Simulation summary

clean Ru(0001), reaction Ru(tmm)(CO)3 → Ru(tmm)(CO)3* (between the inhibitors; Ru(tmm)(CO)3 = tricarbonyl(trimethylenemethane)ruthenium) at a full inhibitor layer of FC6H4NH2 (bound by FC6H4NH2 → C6H5NF* + ½ H2; 2.5 per nm²), less one molecule per cell,, 1.57 nm² supercell, gas pressure 10 Pa | transition-state theory on rev-vdW-DF2//r2SCAN+rVV10 (remark: not checked against measurements; from a constrained structure, not a true saddle; the top may be a constrained point on the way into the layer; with estimated vibrations) | lg(r_net / s⁻¹) per site, competing pathways excluded, T = 150 °C: -4.9 | lg(r_net / s⁻¹) per site, competing pathways excluded, T = 250 °C: -4.3 | lg(r_net / s⁻¹) per site, competing pathways excluded, T = 350 °C: -3.9
amorphous SiO2 surface with an OH density of 4.1 nm⁻², reaction O-[C5H10F3Si]* + Ru(EtCp)2 → O-Ru(EtCp)* + [C5H10F3Si]EtCp (Ru(EtCp)2 = bis(ethylcyclopentadienyl)ruthenium) at a full inhibitor layer of (dimethylamino)dimethyl(3,3,3-trifluoropropyl)silane (bound by SiMe2(C2H4CF3)(NMe2) + H* → SiC5H10F3* + C2H7N; 2.1 per nm²), 1.45 nm² surface unit cell | ωB97M-V//r2SCAN+rVV10 (remark: not checked against measurements; one patch of a glass that a learned potential made; the slab has a lower form) | energy change of reaction from isolated reactants to adsorbed products: 2.45 eV | ΔEr for non-interacting reactants going to non-interacting products: 3.92 eV
model of the native oxide film on cobalt, wurtzite CoO(0001) with bridging OH at a surface density of 5.7 nm⁻², MoO2Cl2 adsorbed on a full inhibitor layer of butanethiol (bound by BuSH + OH* → C4H9S* + H2O; 5.7 per nm²), less one molecule per cell,, 1.40 nm² surface unit cell | optB88-vdW//r2SCAN+rVV10 (remark: not checked against measurements; it binds more strongly between the inhibitors; this method nearly closes the oxide's gap) | ΔE_ads for the molecularly adsorbed state (negative = stable): -0.67 eV
amorphous HfO2 surface with 6.7 OH per nm², after dissociative adsorption Mo(cht)(CO)3 → Mo(cht)(CO)2* + CO, reaction Mo(cht)(CO)2* + H2 → MoH(cht)(CO)2* + H* (with that H on an atom that held the fragment, with further changes of bonds), 1.19 nm² supercell, gas pressure 10 Pa | transition-state theory on ωB97M-V//r2SCAN+rVV10 (remark: not checked against measurements; one patch of a glass that a learned potential made; other bonds change too; the precursor's own reaction is doubtful; the product can fall back, so it assumes a further step that takes 1 s; the reference surface relaxed to a lower form; the saddle may be that of another motion; the surface rearranged as it relaxed; with estimated vibrations) | lg(r_net / s⁻¹) per site, competing pathways excluded, T = 150 °C: -19.0 | lg(r_net / s⁻¹) per site, competing pathways excluded, T = 250 °C: -17.4 | lg(r_net / s⁻¹) per site, competing pathways excluded, T = 350 °C: -16.3 | lg(r_net / s⁻¹) per site, competing pathways excluded, T = 450 °C: -15.6
bare TiN(100), tricarbonyl(trimethylenemethane)ruthenium adsorbed on a full inhibitor layer of (dimethylamino)dimethyl(octyl)silane (bound by SiMe2(nOct)(NMe2) → SiC12H28N* + ½ H2; 1.1 per nm²), 1.78 nm² cell, gas at 10 Pa | transition-state theory on optB88-vdW//r2SCAN+rVV10 (remark: not checked against measurements; with estimated vibrations) | log10 of the equilibrium fractional coverage by the intact molecule at 250 °C, ignoring reactions: -8.0
amorphous Al2O3 surface with an OH density of 7.2 nm⁻², reaction O-[C4H11Si]* + MoO2Cl2 → O-MoOCl2(O[C4H11Si])* at a full inhibitor layer of butylsilane (bound by SiH3(nBu) + H* → SiC4H11* + H2; 2.7 per nm²), less one molecule per cell,, 1.11 nm² supercell, gas pressure 10 Pa | transition-state theory on HSE06-D3(BJ)//r2SCAN+rVV10 (remark: not checked against measurements; an unconfirmed saddle; one patch of a glass that a learned potential made; the slab has a lower form; the top may be a constrained point on the way into the layer; with estimated vibrations) | log10(k/s⁻¹) from the adsorbed state at 400 °C: 7.4
bare Cu(111), reaction CCTBA → Co2(CO)5(C6H10)* + CO* (CCTBA = dicobalt hexacarbonyl tert-butylacetylene) at a full inhibitor layer of aniline (bound by aniline → C6H6N* + ½ H2; 5.4 per nm²), 1.48 nm² cell | r2SCAN+rVV10 (remark: not checked against measurements; a product has no bond to the surface, and might desorb; a surface atom is drawn up, over an unknown barrier) | energy change of reaction from isolated reactants to adsorbed products: 1.41 eV
bare cubic TaN(100), distorted, inhibitor layer of acetic acid (bound by AcOH → C2H3O2* + ½ H2), 1.54 nm² cell | optB88-vdW//r2SCAN+rVV10 (remark: r2SCAN+rVV10 missed its lab check on layers' densities and losses; its electronic state is in doubt; r2SCAN+rVV10's magnetism here may be an artefact) | ΔE per molecule added, θ = 0 → 0.6 nm⁻²: -3.13 eV
clean Co(0001), reaction MoCl5 → MoCl4* + Cl* at a full inhibitor layer of ethanol (bound by EtOH → C2H5O* + ½ H2; 5.4 per nm²), 1.47 nm² supercell, gas pressure 10 Pa | transition-state theory on r2SCAN+rVV10 (remark: not checked against measurements; from a constrained structure, not a true saddle; the adsorbed precursor is ionized, so this holds only at about one per cell; the top may be a constrained point on the way into the layer; with estimated vibrations) | log10 of the prefactor of the reaction from the adsorbed state in s⁻¹ at 400 °C: 12.2 | log10(k/s⁻¹) from the adsorbed state at 400 °C: 9.4
clean W(110), reaction Hf(NMe2)4 → Hf(NMe2)3* + NMe2* (Hf(NMe2)4 = tetrakis(dimethylamido)hafnium) at a full inhibitor layer of phenol (bound by phenol → C6H5O* + ½ H2; 2.7 per nm²), 1.48 nm² supercell, gas pressure 10 Pa | transition-state theory on rev-vdW-DF2//r2SCAN+rVV10 (remark: not checked against measurements; the product can fall back, so it assumes a further step that takes 1 s; with estimated vibrations) | lg(r_net / s⁻¹) per site, competing pathways excluded, T = 150 °C: -15.2 | lg(r_net / s⁻¹) per site, competing pathways excluded, T = 250 °C: -16.0 | lg(r_net / s⁻¹) per site, competing pathways excluded, T = 350 °C: -16.6
Ge(100)-(2×1), with one H on each dimer atom, reaction Ge-H* + Ru(tmm)(CO)3 → Ge-Ru(CO)3(tmm·H)* (Ru(tmm)(CO)3 = tricarbonyl(trimethylenemethane)ruthenium), 1.28 nm² cell | optB88-vdW//r2SCAN+rVV10 (remark: r2SCAN+rVV10 missed its lab check on barriers) | surface reaction barrier starting from the adsorbed state: 1.30 eV | TS energy relative to separated reactants: 0.78 eV
H-covered Si0.5Ge0.5(100)-(2×1) in which both atoms of every dimer carry one H each, (tert-butyl)phosphine adsorbed, 1.22 nm² surface unit cell | ωB97M-V//r2SCAN+rVV10 (remark: not checked against measurements; one random arrangement of the alloy) | ΔE_ads for the molecularly adsorbed state (negative = stable): -0.46 eV